r²SCAN run on CaAu4In [Cmcm] finished: ħω_p = 5.43 eV, √⟨v_F²⟩ = 8.74 ×10⁵ m/s, ρ0λ product = 15.2 ×10⁻¹⁶ Ω m², ωp,min = 4.63 eV, maximum Drude plasma frequency = 6.32 eV, figure of merit ρλ along the optimal transport axis = 11.3 ×10⁻¹⁶ Ω m²
r²SCAN run on monoclinic Sr4Pd2Ga3 [C2/m, #12] finished: ħω_p = 2.93 eV, √⟨v_F²⟩ = 4.44 ×10⁵ m/s, ρ0λ product = 28.3 ×10⁻¹⁶ Ω m², ωp,min = 2.30 eV, maximum Drude plasma frequency = 3.79 eV, figure of merit ρλ along the optimal transport axis = 19.1 ×10⁻¹⁶ Ω m²
r²SCAN run on trigonal Ti3NbMn8 [P3m1, #156] finished: ħω_p = 1.67 eV, √⟨v_F²⟩ = 1.79 ×10⁵ m/s, ρ0λ product = 33.5 ×10⁻¹⁶ Ω m², ωp,min = 1.21 eV, maximum Drude plasma frequency = 2.34 eV, figure of merit ρλ along the optimal transport axis = 17.9 ×10⁻¹⁶ Ω m²
r²SCAN run on monoclinic MnTi2Te4 [C2/m, #12] finished: ħω_p = 1.25 eV, √⟨v_F²⟩ = 2.59 ×10⁵ m/s, ρ0λ product = 91.9 ×10⁻¹⁶ Ω m², ωp,min = 0.99 eV, maximum Drude plasma frequency = 1.39 eV, figure of merit ρλ along the optimal transport axis = 75.7 ×10⁻¹⁶ Ω m²
r²SCAN run on tetragonal HoFe2Ge2 [I4/mmm, #139] finished: ħω_p = 3.96 eV, √⟨v_F²⟩ = 5.73 ×10⁵ m/s, ρ0λ product = 19.9 ×10⁻¹⁶ Ω m², ωp,min = 3.74 eV, maximum Drude plasma frequency = 4.37 eV, figure of merit ρλ along the optimal transport axis = 18.9 ×10⁻¹⁶ Ω m²
r2SCAN+U run on orthorhombic La3FeO7 [Cmcm, #63] finished: ħω_p = 0.98 eV, √⟨v_F²⟩ = 1.55 ×10⁵ m/s, ρ0λ product = 87.2 ×10⁻¹⁶ Ω m², ωp,min = 0.60 eV, maximum Drude plasma frequency = 1.40 eV, figure of merit ρλ along the optimal transport axis = 50.3 ×10⁻¹⁶ Ω m²
r²SCAN run on Ba2Au6SnSb [C2/m] finished: ħω_p = 4.22 eV, √⟨v_F²⟩ = 7.20 ×10⁵ m/s, ρ0λ product = 21.4 ×10⁻¹⁶ Ω m², ωp,min = 2.88 eV, maximum Drude plasma frequency = 5.66 eV, figure of merit ρλ along the optimal transport axis = 13.2 ×10⁻¹⁶ Ω m²
r²SCAN run on hexagonal ZnSc3N2 [P63/mmc, #194] finished: ħω_p = 3.00 eV, √⟨v_F²⟩ = 3.10 ×10⁵ m/s, ρ0λ product = 20.1 ×10⁻¹⁶ Ω m², ωp,min = 1.41 eV, maximum Drude plasma frequency = 3.54 eV, figure of merit ρλ along the optimal transport axis = 15.0 ×10⁻¹⁶ Ω m²
r²SCAN run on orthorhombic YSc2Ru [Immm, #71] finished: ħω_p = 3.44 eV, √⟨v_F²⟩ = 3.36 ×10⁵ m/s, ρ0λ product = 14.8 ×10⁻¹⁶ Ω m², ωp,min = 2.69 eV, maximum Drude plasma frequency = 3.79 eV, figure of merit ρλ along the optimal transport axis = 12.0 ×10⁻¹⁶ Ω m²
r²SCAN run on Sr2MgIr2 [C2/c] finished: ħω_p = 2.55 eV, √⟨v_F²⟩ = 3.52 ×10⁵ m/s, ρ0λ product = 29.4 ×10⁻¹⁶ Ω m², ωp,min = 1.58 eV, maximum Drude plasma frequency = 3.31 eV, figure of merit ρλ along the optimal transport axis = 19.1 ×10⁻¹⁶ Ω m²
r²SCAN run on tetragonal SrCu2Zn2 [I4/mmm, #139] finished: ħω_p = 6.07 eV, √⟨v_F²⟩ = 7.35 ×10⁵ m/s, ρ0λ product = 11.1 ×10⁻¹⁶ Ω m², ωp,min = 5.02 eV, maximum Drude plasma frequency = 6.54 eV, figure of merit ρλ along the optimal transport axis = 9.66 ×10⁻¹⁶ Ω m²
r²SCAN run on SrScAl4 [F-43m] finished: ħω_p = 4.14 eV, √⟨v_F²⟩ = 5.16 ×10⁵ m/s, ρ0λ product = 16.0 ×10⁻¹⁶ Ω m²
r²SCAN run on La13Ag2 [P-1] finished: ħω_p = 1.63 eV, √⟨v_F²⟩ = 1.70 ×10⁵ m/s, ρ0λ product = 34.8 ×10⁻¹⁶ Ω m², ωp,min = 1.47 eV, maximum Drude plasma frequency = 1.75 eV, figure of merit ρλ along the optimal transport axis = 31.2 ×10⁻¹⁶ Ω m²
r²SCAN run on rhombohedral Sc2SnP [R-3m, #166] finished: ħω_p = 3.63 eV, √⟨v_F²⟩ = 5.54 ×10⁵ m/s, ρ0λ product = 21.7 ×10⁻¹⁶ Ω m², ωp,min = 2.29 eV, maximum Drude plasma frequency = 4.15 eV, figure of merit ρλ along the optimal transport axis = 17.5 ×10⁻¹⁶ Ω m²
r²SCAN run on Ba2YIrO6 [Fm-3m] finished: ħω_p = 1.83 eV, √⟨v_F²⟩ = 2.42 ×10⁵ m/s, ρ0λ product = 38.4 ×10⁻¹⁶ Ω m², transport spin polarization = -100 %
r²SCAN run on orthorhombic RbCo2Se3 [Cmcm, #63] finished: ħω_p = 0.66 eV, √⟨v_F²⟩ = 1.77 ×10⁵ m/s, ρ0λ product = 211 ×10⁻¹⁶ Ω m², ωp,min = 0.25 eV, maximum Drude plasma frequency = 1.08 eV, figure of merit ρλ along the optimal transport axis = 82.8 ×10⁻¹⁶ Ω m²
r²SCAN run on hexagonal LaAgSn [P-6m2, #187] finished: ħω_p = 3.26 eV, √⟨v_F²⟩ = 3.88 ×10⁵ m/s, ρ0λ product = 20.1 ×10⁻¹⁶ Ω m², ωp,min = 2.54 eV, maximum Drude plasma frequency = 4.36 eV, figure of merit ρλ along the optimal transport axis = 10.7 ×10⁻¹⁶ Ω m²
r2SCAN+rVV10 run on monoclinic La4BiSb2P [P2/m, #10] finished: ħω_p = 0.86 eV, √⟨v_F²⟩ = 3.60 ×10⁵ m/s, ρ0λ product = 258 ×10⁻¹⁶ Ω m², ωp,min = 0.79 eV, maximum Drude plasma frequency = 0.96 eV, figure of merit ρλ along the optimal transport axis = 211 ×10⁻¹⁶ Ω m²
r²SCAN run on tetragonal LaMnGe3 [I4mm, #107] finished: ħω_p = 1.86 eV, √⟨v_F²⟩ = 2.39 ×10⁵ m/s, ρ0λ product = 37.0 ×10⁻¹⁶ Ω m², ωp,min = 1.38 eV, maximum Drude plasma frequency = 2.05 eV, figure of merit ρλ along the optimal transport axis = 31.5 ×10⁻¹⁶ Ω m²
r²SCAN run on orthorhombic Ti6AgBi [Amm2, #38] finished: ħω_p = 1.44 eV, √⟨v_F²⟩ = 1.40 ×10⁵ m/s, ρ0λ product = 35.6 ×10⁻¹⁶ Ω m², ωp,min = 1.19 eV, maximum Drude plasma frequency = 1.57 eV, figure of merit ρλ along the optimal transport axis = 29.7 ×10⁻¹⁶ Ω m²
r²SCAN run on tetragonal PdSb2O4 [P4/ncc, #130] finished: ħω_p = 0.88 eV, √⟨v_F²⟩ = 1.96 ×10⁵ m/s, ρ0λ product = 135 ×10⁻¹⁶ Ω m², ωp,min = 0.78 eV, maximum Drude plasma frequency = 1.05 eV, figure of merit ρλ along the optimal transport axis = 91.3 ×10⁻¹⁶ Ω m²
r²SCAN run on tetragonal SrYGa4 [I-4m2, #119] finished: ħω_p = 4.06 eV, √⟨v_F²⟩ = 5.33 ×10⁵ m/s, ρ0λ product = 16.5 ×10⁻¹⁶ Ω m², ωp,min = 3.52 eV, maximum Drude plasma frequency = 4.31 eV, figure of merit ρλ along the optimal transport axis = 14.4 ×10⁻¹⁶ Ω m²
r²SCAN run on monoclinic Mg4Ni2In3 [C2/m, #12] finished: ħω_p = 4.80 eV, √⟨v_F²⟩ = 7.56 ×10⁵ m/s, ρ0λ product = 17.0 ×10⁻¹⁶ Ω m², ωp,min = 3.86 eV, maximum Drude plasma frequency = 5.42 eV, figure of merit ρλ along the optimal transport axis = 13.9 ×10⁻¹⁶ Ω m²
r²SCAN run on Ca2IrAuC [P4/mmm] finished: ħω_p = 4.98 eV, √⟨v_F²⟩ = 8.07 ×10⁵ m/s, ρ0λ product = 16.4 ×10⁻¹⁶ Ω m², ωp,min = 2.63 eV, maximum Drude plasma frequency = 7.79 eV, figure of merit ρλ along the optimal transport axis = 6.84 ×10⁻¹⁶ Ω m²